HSE06 hybrid DFT predicts that a Sn-for-Hf substitution next to a Ta-for-Hf substitution (Sn(Hf)–Ta(Hf)) in monoclinic HfO2 (global-minimum configuration found for each charge state) (remark: not checked against measurements) has a relaxation volume (charge +1, Fermi level at the valence band top) of -2.9 Å³, a relaxation volume (charge +1, Fermi level at the conduction band bottom) of -2.9 Å³, a slope of the formation energy with tensile biaxial strain in the (001) plane (charge +1, Fermi level at the valence band top) of 146 meV/% and a slope of the formation energy with tensile strain under uniaxial stress along [100] (charge +1, Fermi level at the valence band top) of 61 meV/%.
ωB97X-D3(BJ) predicts that the transition state for the gas-phase protolysis reaction Nb(CH3O)F4 + CH3OH → Nb(CH3O)2F3 + HF (on the S = 0 spin surface) has a magnitude of the imaginary frequency of 332 cm-1 and a total Hirshfeld charge on the first reactant's atoms of -0.03 e.
rev-vdW-DF2 predicts that CH3 adsorbed on Si-terminated CoSi2(111) precovered with 1.3 iPr-amd per nm² (1.49 nm² cell, iPr-amd: N,N'-diisopropylacetamidinate) (remark: this method missed its lab check on clean surfaces; the clean surface's cell may differ in width) has a change in adsorption energy from the clean surface (positive if weaker) of 0.10 eV.
r2SCAN meta-GGA predicts that an extra Mn atom in hydrogenated amorphous silicon nitride (SiN:H) with 20% H (charge 0, mean over cells) (remark: the glass is a bond-switching model; the guest binds to a flaw of the glass in some cells) has a Bader charge of Mn (at the start of migration) of 1.33 e, a net spin moment (at the start of migration) of 5 μB, a distance from Mn to its nearest atom (at the start of migration) of 1.86 Å and a strain energy of the glass (at the start of migration) of 4.84 eV.
CCSD(T)//ωB97X-D3(BJ) predicts that the gas-phase ion-pair formation e⁻ + NMe3 → NMe2⁺ (rearranged) + CH3⁻ + e⁻ (parent molecule: trimethylamine) (remark: not checked against measurements) has a thermochemical threshold energy at 0 K of 8.98 eV.
PBEsol (partly with r2SCAN force constants) + T-matrix and Boltzmann transport predicts that Si on N's site in wurtzite GaN (P63mc) (neutral, 1 unpaired electron, 1e20 defects/cm³, averaged over directions) (remark: the same calculation in r2SCAN missed its lab check; leaves out scattering by the defect's spin or reorientation; the change in the bonds probably reaches beyond the atoms calculated; from a small supercell, whose images affect the defect strongly) has a lattice thermal conductivity at 300 K (with only the defect's mass change) of 219 W/(m K) and a lattice thermal conductivity at 300 K (with only the defect's force-constant change) of 76.4 W/(m K).
r2SCAN+rVV10 predicts that the reaction Mg* + 2 HCl(g) + 2 N2H4(g) → Mg vacancy holding 2 H + MgCl2(N2H4)2(g) at a top Mg atom (originally bonded to 5 O) on bare MgO(100) surface (cell area 1.41 nm²) (remark: not checked against measurements) has an overall reaction energy per atom removed of -1.72 eV.
PBE0-D3(BJ)//ωB97X-D3(BJ) predicts that the gas-phase dissociative electron attachment e⁻ + Fe(C2Me2)(CO)4 → Fe(CO)4⁻ + MeC≡CMe (C2Me2: 2-butyne) (remark: not checked against measurements; the double hybrid and the other functionals disagree) has a thermochemical threshold energy at 0 K of -1.14 eV.